Simulation summary

(010) N3 Nb1 Ti1 Zr1 surface in Imm2, #44, 4.4 Å film by rev-vdW-DF2 (remark: doubtful: it includes the strain energy of another functional's geometry) → surface energy σ 1.59 J/m^2
(11-20) Bi1 In2 Sb1 surface in R3m, #160, 4.8 Å film by PW91 (remark: doubtful: it includes the strain energy of another functional's geometry) → surface energy σ 0.28 J/m^2
(100) Ge1 Pt2 Si1 surface in Pmn2$_{1}$, #31, 3.7 Å film by PET-MAD-S 1.6 (machine-learned potential) → surface energy σ 0.98 J/m^2
(110) Al1 Cr1 Mo1 surface in I4mm, #107, 11.0 Å film by SevenNet-l3i5 (machine-learned potential) → surface energy σ 1.94 J/m^2
(100) Cr1 O4 Ta1 surface in Pmn2$_{1}$, #31, 6.1 Å film by MACE-MPA-0 (machine-learned potential) → surface energy σ 1.16 J/m^2
LiZrTa in P63/mmc, (10-10) surface, 4.1 Å film by optB88-vdW (remark: doubtful: it includes the strain energy of another functional's geometry) → surface energy σ 1.50 J/m^2
(001) Pd3 Pt2 surface in Immm, #71, 7.0 Å film by PBE → surface energy σ 1.57 J/m^2
(100) C54-TiSi$_{2}$ surface, 6.0 Å film by r2SCAN (remark: doubtful: it includes the strain energy of another functional's geometry) → surface energy σ 2.20 J/m^2
sinoite (Si$_{2}$N$_{2}$O), (010)-oriented surface, 8.3 Å film by SevenNet-0 (machine-learned potential) → surface energy σ 2.12 J/m^2
(110) modified-fluorite RuO$_{2}$ surface, 6.8 Å film by PBEsol → surface energy σ 1.90 J/m^2
(010) Al5 Ga1 Sb6 surface in Cm, #8, 6.6 Å film by PET-OMat-S (machine-learned potential) → surface energy σ 0.56 J/m^2
(110) In1 N5 Sc3 Y1 surface in I4mm, #107, 6.9 Å film by r2SCAN → surface energy σ 1.12 J/m^2
(100) As2 Ca1 Pd2 surface in I4/mmm, #139, 8.6 Å film by LDA (remark: doubtful: it includes the strain energy of another functional's geometry) → surface energy σ 0.99 J/m^2
(001) Mg1 O3 Si1 surface in C2/m, #12, 16.7 Å film by SevenNet-0+D3(BJ) (machine-learned potential) → surface energy σ 1.76 J/m^2
(110) delta′-Ti$_{2}$N surface, 7.3 Å film by PBEsol → surface energy σ 3.03 J/m^2
Ni3Sn4 in C2/m, (001) surface, 10.0 Å film by PET-OMat-S (machine-learned potential) → surface energy σ 0.84 J/m^2
(11-20) Pb2 Se1 Te1 surface in R-3m, #166, 6.7 Å film by r2SCAN (remark: doubtful: it includes the strain energy of another functional's geometry) → surface energy σ 0.52 J/m^2
(110) L10 NiPt surface, 11.5 Å film by PBE → surface energy σ 2.03 J/m^2
TiMo in Cmmm, (010) surface, 7.0 Å film by EAM (force field) → surface energy σ 1.76 J/m^2
(001) B20 FeSi surface, 11.1 Å film by PBE (remark: doubtful: it includes the strain energy of another functional's geometry) → surface energy σ 2.34 J/m^2
(11-20) C1 N1 Ta1 Ti1 surface in R3m, #160, 9.2 Å film by r2SCAN → surface energy σ 3.10 J/m^2
(100) B2 C1 La1 Ni2 surface in I4/mmm, #139, 3.8 Å film by PBE → surface energy σ 1.69 J/m^2
(11-20) As2 B1 Ga2 Sb1 surface in P3m1, #156, 5.8 Å film by PBEsol → surface energy σ 0.78 J/m^2
L12 LaSn3 in Pm-3m, (111) surface, 5.6 Å film by SevenNet-l3i5 (machine-learned potential) → surface energy σ 0.35 J/m^2
(11-20) NiAs-type NiTe surface, 7.9 Å film by PBEsol → surface energy σ 0.65 J/m^2
In3Ga2P5 in I-4m2, (100) surface, 4.1 Å film by PBE → surface energy σ 0.49 J/m^2
(11-20) Hf1 N3 Ti1 Zr1 surface in P3m1, #156, 6.3 Å film by optB88-vdW (remark: doubtful: it includes the strain energy of another functional's geometry) → surface energy σ 2.99 J/m^2
(11-20) As2 Ga1 In2 Sb1 surface in P3m1, #156, 6.5 Å film by PET-OMAD-S (machine-learned potential) → surface energy σ 0.45 J/m^2
(100) Cd3 S1 Se2 surface in I-4m2, #119, 4.3 Å film by PBEsol (remark: doubtful: it includes the strain energy of another functional's geometry) → surface energy σ 0.30 J/m^2
Mg3La in Fm-3m, (110) surface, 5.3 Å film by PBEsol → surface energy σ 0.85 J/m^2
Sr2PdO3 in Immm, (100) surface, 3.6 Å film by PET-MAD-S 1.6 (machine-learned potential) → surface energy σ 1.03 J/m^2
Nb3Te4 in P63/m, (0001) surface, 9.0 Å film by PW91 (remark: doubtful: it includes the strain energy of another functional's geometry) → surface energy σ 0.88 J/m^2